DFT results

crystal, space group, system, functional, remark, result
single interstitial V atom in a-TiB2, -, "relaxed from the largest voids, site-averaged", r²SCAN, this method missed its lab check; a learned potential made the glass; the glass settled further at some sites; other atoms move most in some hops; some hops don't start from their lowest state; single hops understate the barrier to diffusion, "minimum single-hop barrier 2.21 eV; solution energy at the saddle point of the lowest-barrier hop, relative to bulk V 1.08 eV"
gas-phase intermediate on the protolysis route from SiCl(NH2)3 + NH3 to Si(NH2)4 + HCl, -, "on the singlet surface, old H-N bond retained and new Si-N bond formed, other reacting bonds absent", PW6B95-D3(BJ)//ωB97X-D3(BJ), not checked against measurements, enthalpy relative to the separated reactants at 298 K 9.1 kJ/mol
short-circuited Ir(111)/Hf0.5Zr0.5O2(111)/Ir(111) capacitor with the film in the ferroelectric Pca2_1 phase, -, "6 cation planes thick, ordered alloy, fcc Ir strained to fit the film, abrupt single-domain model, polarization counted from cubic fluorite, polarized from bottom to top, with one O vacancy just under cation plane 2 from the bottom (by its place in the cubic fluorite), on a site that is fourfold in the bulk, one per 45 Å², neutral cell", r2SCAN+rVV10, not checked against measurements, vacancy–Zr NN distance in the optimized structure 2.28 Å; vacancy–O NN distance in the optimized structure 1.82 Å; vacancy–Hf NN distance in the optimized structure 2.06 Å
clean β-Ga2O3 (010) surface, -, "ordered monolayer of the alcohol C12H26O (R-OH → RO* + H*, R = dodecyl, H* on a surface anion)", rev-vdW-DF2, "not checked against measurements; the uncoated surface has a lower, rebuilt form; a small difference, which magnifies errors", energy change per molecule added on taking the packing density from 2.91 to 4.37 per nm² (negative if energy is released) -2.3 eV
a-GaZnO (Ga:Zn = 1:1), -, "Zn atom (bonded to 4 O; 2.88 Å from the defect) at an O vacancy holding one H (charge +1; as H on metal; the missing O was bonded to 1 Ga and 2 Zn; nearest metals Ga at 1.7 Å, Zn at 2.0 Å, Zn at 2.2 Å, Zn at 2.9 Å and Zn at 3.8 Å)", r²SCAN, such values missed their lab check; a learned potential made the glass, C_Q (e²qQ/h) of ⁶⁷Zn 28.0 MHz; electric-field-gradient (EFG) asymmetry η 0.50
bare ZnO(10-10) in the wurtzite structure, -, "band of the Mo-O stretch of O bonded to Mo and Zn (one mode per cell) at the reacting site after the step MoO2Cl2 → MoO2Cl* + Cl*, simulation cell of 1.3 nm²", GGA-PBEsol, the product may have lower forms, mean bond length ⟨r⟩ of the stretching bonds 1.752 Å
Ti, P6_3/mmc, "unsupported (10-11) film with a thickness of 0.67 nm, made, 6-atomic-layer slab, Ti termination on both sides, each cut 0.37 Å above the adjacent layer, 300 K, current ∥ [1-210]", RPBE on rescaled r2SCAN geometries, not checked against measurements; functionals differ widely on its moments, Sharvin conductance per unit width with EF shifted by -0.2 eV 4.38 G₀/nm; Sharvin conductance per unit width with EF shifted by -0.1 eV 4.67 G₀/nm; Sharvin conductance per unit width with EF shifted by +0.1 eV 3.67 G₀/nm; Sharvin conductance per unit width with EF shifted by +0.2 eV 3.68 G₀/nm
monoclinic HfO2, -, "(W_Hf–Ba_Hf) defect complex, charge -1, spin 1/2, about C1 symmetry, nucleus: Ba with 8 O at 2.36 to 3.36 Å, part of the defect, 3.69 Å from the atom with the most spin", PBEsol on HSE06 geometries, the isotropic part lacks core polarization, isotropic ¹³⁷Ba hyperfine coupling a -2.40 MHz; anisotropic ¹³⁷Ba hyperfine parameter b (A∥ = a + 2b) -0.80 MHz
clean monoclinic ZrO2(-111) surface, -, "Se atom (in HSe; bonded to H, and to 2 Zr of the surface) of reacted H2Se (split into HSe (on Zr) and H (on O)), surface coverage 0.75 nm⁻²", HSE06 ΔSCF on r2SCAN+rVV10 geometries, not checked against measurements; other products may be lower, Se 3d5/2 binding energy shift relative to Se bonded to 2 H in gas-phase H2Se -3.17 eV
the reaction Co(NO)* → Co* + NO* on Co/Si-terminated CoSi2(110), -, -, harmonic transition-state theory on rev-vdW-DF2, this method missed its lab check on barriers, "log10(kf/s⁻¹) at 200 °C 9.8; log10(kf/s⁻¹) at 300 °C 10.5; log10(kf/s⁻¹) at 400 °C 11.0; log10 of the reverse rate constant in s⁻¹ at 300 °C, per site at unit coverages 5.4"
Ge(110) whose top-layer Ge atoms each carry one F, -, "etch step (*Ge)GeF3 + F(g) → *Ge• + GeF4(g) (F• breaking the last Ge-Ge back bond; once the site has reacted with 2 F2), cell area 1.36 nm²", HSE06-D3(BJ)//r2SCAN+rVV10 with a ωB97M-V cluster correction, not checked against measurements; other bonds change too, "ΔE (separated reactants → separated products) -3.36 eV; energy of reaction from the isolated reactants to the adsorbed products, without desorption -3.78 eV; desorption energy of the volatile product 0.42 eV"
O_i in amorphous InGaZnO4 generated with a cooling rate of 3 K/ps, -, "at a site where it rests at charge 0 as a peroxide ion, with O bonded to In at 2.19 Å, In at 2.22 Å, Zn at 2.26 Å, and O bonded to Ga at 2.10 Å, Zn at 2.11 Å", DD-PBE0, "a learned potential made the glass; not checked against measurements, and a related check on crystals missed; a single hole may be bound too weakly; one site in one model", Ec − ε(-1/0) 1.43 eV; ε(-1/0) − Ev 2.24 eV